Computed values

SCAN gives a neutral Cu vacancy (site 2 of 3) in AuCuSn2 (R3) (24-atom cell) a density of states within about 0.4 eV of the Fermi level of 0.359 states/eV per atom.
PBE predicts that Ni substituting for Co (next to 9 Co and 3 Ru) in RuRh2Co3 (P3m1) (8.33% Ni) has a density of states within about 0.4 eV of the Fermi level of 1.204 states/eV per atom, a spin polarisation near the Fermi level of -17.60 %, a net spin moment of the cell of 20.05 μB and a largest spin moment on one atom of 1.779 μB.